[r2SCAN] W at the Σ19 (331)[1-10] symmetric tilt grain boundary in fcc Cu, substituting for Cu, 0.9 solute atoms per nm²: shortest W-Cu distance = 2.56 Å, Bader charge of the W solute = 0.58 e, expansion normal to the boundary, relative to the clean one = 0.02 Å